Q: What does DFT-r2SCAN give for an In atom (bonded to 6 O; 2.72 Å from the defect) at interstitial H (charge -1; as a hydroxyl; nearest metals Zn at 2.5 Å, Zn at 2.6 Å, In at 2.7 Å, In at 2.9 Å and Zn at 2.9 Å) in amorphous In-Ga-Zn oxide (In:Ga:Zn = 2:1:3) (remark: such values missed their lab check, which had only other elements; a learned potential made the glass; it may ionize in a larger cell; metals trap two of the electrons, and in HSE06 such forms are almost never as stable as charge +1)?
A: The quadrupole coupling constant C_Q of ¹¹⁵In is -221 MHz and the electric field gradient asymmetry parameter is 0.41.

Q: What does r2SCAN-D4//PBE0-D3(BJ) give for the gas-phase reaction Si(CH3)3(OC(CF3)(CHC(CF3)(O))) → Si(CH3)(OC(CF3)(CHC(CF3)(O))) + C2H6 (remark: not checked against measurements; a ground state's spin is unsure)?
A: The 298 K enthalpy of reaction is 186.6 kJ mol⁻¹.

Q: What does r2SCAN with semicore states give for a Ga atom (bonded to 5 O at 1.89 to 2.07 Å) in InGaZnO4 (amorphous) (melt-quench model no. 1, without defects) (remark: such values missed their lab check; a learned potential made the glass)?
A: The ⁷¹Ga C_Q is -22.8 MHz.

Task: estimate the r2SCAN-D4//ωB97X-D3(BJ) result for the vapor-phase ligand metathesis of ScCl3 with AlH(CH3)2 giving ScHCl2 and Al(CH3)2Cl (remark: not checked against measurements).
Answer: H(products) − H(reactants) at 298 K 52.9 kJ mol⁻¹

Q: What does ωB97M-V/SMD//B3LYP-D4 give for the third transition state in the aqueous cleavage of the Si-O bond of SiF3-OSiH3 (a cluster model of SiO2) by water (helped by NH4⁺) (3 further explicit waters, etchant at 1 mol/L, associative path; at this point: H transfer)?
A: The Wiberg bond index of the Si–O bond to the leaving group is 0.45, the IAO partial charge of the central Si is 2.03 e and the IAO-derived partial atomic charge on the O being displaced is -0.89 e.

Task: estimate the r2SCAN+rVV10 result for a surface Hf atom (bonded to H and 6 O; 1.3 Å below the adsorbate-free surface's top heavy atom) beside reacted SiH3(NiPr2) (split into C6H16NSi (on O) and H (on Hf)) on bare monoclinic HfO2(-111) (coverage 0.76 per nm²) (remark: other products may be lower).
Answer: internuclear distance of the hafnium-hydrogen bond 1.95 Å, shortest Hf–O bond length 2.05 Å and d_max(Hf–O) 2.24 Å

Task: estimate the r2SCAN+rVV10 result for one Cu adatom on Cu(100) with substitutional Zn at x = 0.25 in the first atomic layer (remark: the added element's arrangement is assumed).
Answer: place-exchange energy with a surface atom -0.282 eV

Q: What does r2SCAN+rVV10 give for Li-P co-doped wurtzite AlN with 12.5% Li and 12.5% P on the cation sites (unstressed, disorder represented by a single Al36Li6P6N48 quasirandom cell)?
A: The volumetric mass density is 3.160 g/cm³, the effective polar phonon frequency perpendicular to the c axis is 591 cm⁻¹ and the effective frequency of polar phonons polarized along c is 538 cm⁻¹.

Q: What does HSE06-D3(BJ)//r2SCAN+rVV10 give for the reaction O-SiMe2(NMe2)* + H2O → O-SiMe2(OH)* + HNMe2 (co-reactant's ligand exchange; following O-H* + SiMe2(NMe2)2 → O-SiMe2(NMe2)* + HNMe2; the grafted Si is bonded to one O of the surface) on amorphous SiO2 surface bearing 4.1 OH groups per nm² (1.45 nm² supercell) (remark: not checked against measurements; one patch of a glass that a learned potential made)?
A: The ΔE_ads before reaction (negative if bound) is -0.57 eV, the energy change on going from the separated reactants to the separated products is -0.42 eV, the reaction energy from separated reactants to adsorbed products, before desorption is -0.73 eV and the desorption energy E_des (gaseous product) is 0.31 eV.

Task: estimate the harmonic transition-state theory on r2SCAN+rVV10//rev-vdW-DF2 result for the reaction MoOCl4* + SiI3* → MoOCl3* + SiClI3* on the Si-terminated tetragonal MoSi2(112) surface (remark: the same calculation in rev-vdW-DF2 missed its lab check on barriers; an adsorbate has partly split; the surface itself rearranges; a much lower path may exist).
Answer: log10 of the reverse rate constant in s⁻¹ at 300 °C, per site at unit coverages -12.3

Task: estimate the transition-state theory on r2SCAN+rVV10 result for the reaction O-H* + WF6 → O-WF5* + HF on disordered RuO2 layer on Ru(0001), with 3.8 OH per nm² (a model of ruthenium's native oxide) (1.57 nm² cell, gas at 10 Pa) (remark: this method missed its lab check on sticking probabilities; a lower path may exist; one patch of a glass that a learned potential made; other bonds change too; with estimated vibrations).
Answer: log10 of the back-reaction rate constant in s⁻¹ at 250 °C 11.1

Task: estimate the r2SCAN+rVV10 result for a surface Si atom (bonded to 4 Ni and Si, and to S of the adsorbate; 0.1 Å above the adsorbate-free surface's top heavy atom) beside reacted H2S (split into SH (on Si) and H (on Si)) on clean (010)-oriented NiSi surface (Pnma convention, b shorter than a and c) (areal coverage of 0.89 per square nanometer) (remark: the thin slab distorts; the surface is metastable, as it has a lower form; other products may be lower).
Answer: shortest Si–Ni bond length 2.27 Å, d_max(Si–Ni) 2.43 Å, silicon–silicon bond length 2.49 Å and r(Si_surf–S_ads) 2.16 Å